First-principles data

1. hexagonal GaInS2 (No. 186), nanosheet, 2 layers: r2SCAN+D4 (remark: doubtful) directionally averaged hole effective mass (harmonic mean) 4.439 mₑ
2. TaW2N3 (Amm2), C substituting for N (next to 6 W), under -1.5% of biaxial strain in the (100) plane ({0001} on the underlying hexagonal axes), 16.7% C: PW91 N(E) within ~0.4 eV of E_F 0.341 states/eV per atom